Calculated properties

compound; symmetry; case; functional; remark; result
ordered In0.75Al0.25Sb0.5As0.5; C2, #5; -; HSE06; -; atomic volume 30.0 Å3/atom
Cu3Au-type PtCu3; -; -; PBEsol; without LO-TO splitting; highest optical phonon frequency at Γ 241 cm-1
Ca2CuAuN; P4/mmm, #123; -; PBEsol; -; "ρλ product along [001] 9.435 10⁻¹⁶ Ω m²; Poisson's ratio (Voigt–Reuss–Hill average) 0.277; polycrystalline longitudinal elastic wave velocity v_l 4.509 km/s; aggregate shear-wave velocity V_S 2.505 km/s; Debye temperature Θ_D from the average sound velocity 317.6 K"
Sr2Au3Ge; R-3m; +1.5% biaxial strain in the (0001) plane, other dimensions held; MACE-MPA-0 (machine-learned potential); without LO-TO splitting; highest optical phonon frequency at Γ 116 cm-1
GeTe; Cmcm; -; rVV10; -; "DOS within ~0.2 eV of E_F 0.284 states/eV per atom; mean Fermi speed 4.407 10⁵ m/s"
Rb2ZrCl2Br4; C2/m, #12; keeping the Rb2TiCl2Br4 lattice; r²SCAN; -; "average distance from each atom to its closest neighbor 2.741 angstrom; average of the 6 shortest interatomic distances from the Zr site 2.571 angstrom"
Sr2CaO3; P-3m1, #164; -; PBEsol; -; atomic volume 15.8 Å3/atom
zinc tin nitride (ZnSnN2); R-3m, #166; -; AFQMC; -; E_coh per atom 3.495 eV/atom
ScCuNiSn; F-43m, #216; -; HSE06; without LO-TO splitting; highest optical phonon frequency at Γ 240 cm-1
ordered YHf0.75Zr0.25Bi; C2/m, #12; -; MS-PBEl; -; calculated band gap 0.00 eV
BiSbAlS4Br; Cm, #8; -2.4% biaxial strain parallel to (001), zero out-of-plane strain; r2SCAN+D3(BJ)-ATM; -; calculated band gap 1.76 eV
Be2Mg3Se5; R3m, #160; -; DD-r2SCANH; -; calculated smallest direct gap 4.499 eV
ordered GaTe0.125Se0.875; P3m1, #156; +0.75% uniaxial strain parallel to [11-20]; PET-MAD-S 1.6+D3(BJ) (machine-learned potential); without LO-TO splitting; highest optical phonon frequency at Γ 307 cm-1
Cd2MgS2Te; I-4m2, #119; -; PBEsol; -; atomic volume 26.8 Å3/atom
ScCdNi4; F-43m; -1% uniaxial strain along [001]; r²SCAN; without LO-TO splitting; highest optical phonon frequency at Γ 346 cm-1
YNbN2; P63/mmc, #194; ε_biax = +3% in the (0001) plane; PBEsol; -; lowest optical phonon frequency at Γ (imaginary shown as negative) 111.8 cm-1
K2SrMgBi2; P-4m2; -; PBE0; without LO-TO splitting; highest optical phonon frequency at Γ 183 cm-1
CdSiBi2; I-42d; -; HSE06; -; atomic volume 33.5 Å3/atom
In2AsN; P4/mmm, #123; 2 GPa; PBEsol; -; "DOS within ~0.2 eV of E_F 0.440 states/eV per atom; mean Fermi speed 5.469 10⁵ m/s"
Be2Zn3Se4Te; R3m; -3% biaxial strain in the (11-20) plane; r2SCAN+D4; -; "strain energy per atom 17.04 meV per atom; mean in-plane normal stress in the tension-positive convention -4.330 GPa"
SiBiTe3; R-3, #148; -; LDA; -; formation energy -0.15 eV/atom
ordered Mg0.5Hg0.5SiAs2; I-4, #82; -; HSE06; -; "unit cell dimension a 5.896 angstrom; cell parameter along the c axis 10.90 angstrom; ρ_calc 5.093 g/cm3; average distance from each atom to its closest neighbor 2.430 angstrom; mean Si–neighbor distance (4 nearest neighbors) 2.363 angstrom"
Ti4ZrN4; I4/m, #87; ε_biax = -3% in the (001) plane; r2SCAN-L; doubtful: the average over energy may be far from the value at the Fermi level itself, and can even change the other way; DOS within ~0.2 eV of E_F 0.505 states/eV per atom
MgYPdAg; F-43m, #216; -; TM; doubtful: it includes the strain energy of another functional's geometry; formation energy -0.45 eV/atom
RuCuGaAl; F-43m, #216; -; OFR2; -; "DOS within ~0.2 eV of E_F 0.434 states/eV per atom; mean Fermi speed 6.497 10⁵ m/s"
Hf4Al3; P6/mmm, #191; -; r2SCAN+rVV10; -; formation energy -0.45 eV/atom
TaRuNiZn; F-43m; -; r²SCAN; -; "DOS within ~0.2 eV of E_F 0.705 states/eV per atom; mean Fermi speed 3.561 10⁵ m/s"
Cu2TiSnO6; Pmm2; -; HSE06+D3(BJ); not the ground state; net magnetic moment μ 0.20 μ_B/atom
CoBi2O6; P-31m, #162; ε = +2.4% along [0001], all other strain components zero; PBEsol+DMFT; -; "largest lasting magnetic moment of any d shell in the paramagnetic regime 2.838 Bohr magnetons; max. instantaneous d moment 2.876 Bohr magnetons"
ordered TiTa0.5Nb0.5C2; Pmm2, #25; -; HSE06; -; DOS within ~0.2 eV of E_F 0.242 states/eV per atom
ordered Ga0.625Al0.375As; P3m1, #156; -; r²SCAN; -; formation energy -0.51 eV/atom
Zn4As2IBr; I-4; +1.6% biaxial strain in the (100) plane; PBEsol; doubtful; static dielectric constant κ 15.0